Crystal	Symmetry	System	Functional	Remark	Result	measured
W2Cr2O9	R-3c	-	r2SCAN+U	-	OH adsorption free energy 0.70 eV	-
Zr3Ba8Sb4O24	Cmmm	-	r²SCAN	-	total magnetic moment per atom 0.00 μ_B/atom	-
Mg24CrV5O30	P-1	-	r2SCAN+U	-	wavenumber of the lowest optical phonon at the Γ point 143 cm-1; maximum zone-center phonon frequency without the nonanalytic correction 654 cm-1	-
CaPoO3	R-3	-	HSE	-	theoretical band-gap energy 3.83 eV	-
MoCa3O6	R-3	-	r2SCAN+U	-	heat of formation -2.92 eV/atom	-
IrHf2ScGeSi	Cmcm	-	r²SCAN	-	bulk modulus B 143 GPa	-
Ta4Si2C3	P-3m1	-	r²SCAN	-	theoretical density 11.81 g/cm^3; decomposition energy (negative if stable) 122 meV per atom; E_coh per atom 7.60 eV/atom; electronic DOS g(E_F) 0.37 per eV per atom	-
MoTaSn15Zr7O48	P1	(1-11) face	r²SCAN	may be polar	surface energy γ 1.23 J m-2	-
half-Heusler SnPtMg	-	(331) face	r²SCAN	-	surface energy γ 1.05 J m-2	-
Ni16EuBa15O32	Pm	-	r2SCAN+U	-	average volume per atom 15.6 Å^3/atom	-
ZrMg3Ca6Li2S12	C2	-	DD-RSH-CAM with spin-orbit coupling	-	theoretical E_g^dir − E_g (DD-RSH-CAM) 0.25 eV	-
V2GeAs	P21/m	-	r²SCAN	-	heat of formation -0.40 eV/atom	-
magnesium chromate	R-3c	-	r²SCAN	-	heat of formation -2.25 eV/atom	MgCrO4 (phase not stated): formation enthalpy -318.3 kcal/mol
Co3Sc2Si	P63/mmc	-	r²SCAN	-	total magnetic moment per atom 0.00 μ_B/atom	-
AlCuSi2O6	C2/c	-	HSE	-	theoretical band-gap energy 3.79 eV	-
TiCaLi2O4	I-42m	-	r²SCAN	-	theoretical density 3.10 g/cm^3; decomposition energy (negative if stable) 25 meV per atom; E_coh per atom 5.59 eV/atom	-
SnKSbO3	P213	-	r²SCAN	-	total magnetic moment per atom 0.00 μ_B/atom	-
Zr3Hf2N6	P-3m1	-	r²SCAN	-	total magnetic moment per atom 0.00 μ_B/atom	-
In15ZnO24	R-3	-	r²SCAN	the magnetic order is undecided	total magnetic moment per atom 0.03 μ_B/atom	-
iron(III) niobate	C2/m	-	r2SCAN+U	-	bulk modulus B 177 GPa	-
MoWMg2N4	P-6m2	(10-10) face	r²SCAN	may be polar	surface energy γ 2.71 J m-2	-
InPb5Cs6Br18	P1	-	r2SCAN+rVV10	-	heat of formation -1.45 eV/atom	-
Ta2Hf7C4N5	Fm-3m	-	r²SCAN	-	theoretical density 13.62 g/cm^3; E_coh per atom 7.85 eV/atom; electronic DOS g(E_F) 0.22 per eV per atom	-
SiB38N37	P3	-	r²SCAN	-	heat of formation -1.27 eV/atom	-
IrW6Ta	P4/nmm	-	r²SCAN	-	heat of formation -0.10 eV/atom	-
CsHf8N10	R-3m	-	r2SCAN+rVV10	-	average volume per atom 14.4 Å^3/atom	-
HfScLaCaO6	P21	-	HSE	-	theoretical band-gap energy 6.10 eV	-
Sr5CuO9	P2/m	(10-7) face	r2SCAN+U+rVV10	may be polar	surface energy γ 1.23 J m-2	-
ScAuO2	P63/mmc	-	HSE	-	theoretical smallest valence-to-conduction band separation at the same k-point 3.01 eV; theoretical electronic band gap E_g with SOC included 2.75 eV; theoretical density 8.22 g/cm^3; decomposition energy (negative if stable) 18 meV per atom	-
olivine-type beryllium aluminate	-	(100) face	r²SCAN	-	surface energy γ 2.20 J m-2	-
chalcopyrite BeSiP2	-	-	LAK	-	heat of formation -0.45 eV/atom	-
GaNb7O12	R3	-	r²SCAN	-	heat of formation -2.53 eV/atom	-